Calculated properties

- Mn2HfTiO6 [R3]: SevenNet-l3i5 (machine-learned potential) (remark: without LO-TO splitting) top zone-centre optical mode 730 cm-1
- B3 AlSb: DFT-PBE density ρ 4.096 g/cm³, mean nearest-neighbor separation 2.695 Å, lattice parameter a 6.225 Å, mean distance between the aluminum site and the 4 closest atoms 2.695 Å [expt.: density = 4.26 g/cm³ (cubic, 298 K), a = 6.13 Å (zincblende, 293 K)]
- SnMoS2Se2 [P3m1], (0001)-plane biaxial strain: -0.8%: PBE+D3(BJ) (remark: doubtful: the k-mesh, or the interpolation on it, may be too coarse) lattice parameter c 12.29 Å, density ρ 5.874 g/cm³, mean nearest-neighbor separation 2.548 Å, minimum distance from Sn to its nearest neighbors 2.559 Å, maximum distance from Sn to its first-shell neighbors 2.698 Å, lattice strain Δd/d0 of the (0001) planes 0.691 %
- HgSiO3 [C2/m], at a pressure of 4 GPa: DFT-PBE average volume per atom 11.7 Å³ per atom
- NbPt2S2Te4 [P3m1]: PBE+D3(BJ) theoretical band gap Eg 0.00 eV
- V2SiC [P4/mmm]: PET-OMAD-S (machine-learned potential) stiffness matrix element C44 65.96 GPa, Voigt-Reuss-Hill Poisson ratio ν_VRH 0.282, vL (polycrystal) 8.057 km s⁻¹, transverse wave speed cT in a polycrystalline solid 4.442 km s⁻¹, ΘD (elastic) 653.9 K
- MgHgZn2O4 [P3m1]: DFT-PBE stiffness matrix element C44 22.31 GPa, Voigt-Reuss-Hill Poisson ratio ν_VRH 0.376, vL (polycrystal) 4.796 km s⁻¹, transverse wave speed cT in a polycrystalline solid 2.135 km s⁻¹, ΘD (elastic) 300.3 K
- In3SbAs2 [P3m1]: DFT-PBEsol (remark: doubtful: the k-mesh, or the interpolation on it, may be too coarse) Voigt–Reuss–Hill shear modulus 20.84 GPa, E_VRH 54.91 GPa, stiffness matrix element C11 79.65 GPa, stiffness matrix element C12 40.63 GPa, Voigt-Reuss-Hill Poisson ratio ν_VRH 0.317, theoretical Vickers hardness (Hv, empirical model) 3.147 GPa
- BeBrF [Ima2]: PBE+D3(BJ) (remark: without LO-TO splitting) top zone-centre optical mode 925 cm-1
- Mn2Co5Ni [P4/mmm]: PET-OMat-S (machine-learned potential) E_form 0.05 eV per atom
- Mn2Fe2Co [Cm], +2.4% biaxial strain in the (001) plane: optB88-vdW (remark: doubtful) total magnetic moment per atom 0.33 μB/atom
- TaReS4 [P-6m2]: optB88-vdW (remark: without LO-TO splitting) top zone-centre optical mode 392 cm-1
- ZrTi2VO8 [Cm]: DFT-r2SCAN (remark: doubtful) harmonic average of the effective mass of holes over crystal directions 5.109 m_e
- In3AuP4 [Pmmm]: DFT-r2SCAN DOS within ~0.2 eV of EF 0.341 states/eV per atom
- baddeleyite-type HfO2: DFT-PBE minimum distance from Hf to its nearest neighbors 2.060 Å, maximum distance from Hf to its first-shell neighbors 2.261 Å
- BAl2N3 [Immm]: PET-MAD-S 1.6 (machine-learned potential) average volume per atom 7.4 Å³ per atom